Calculated properties

We ran PBEsol on perovskite CaTiO3 with 3 Zr for Ti in 8 formula units (one quasi-random cell, stress-free) (remark: not checked against measurements) and found that its energy relative to 0.625 perovskite CaTiO3 + 0.375 perovskite CaZrO3 is 69.7 meV per formula unit.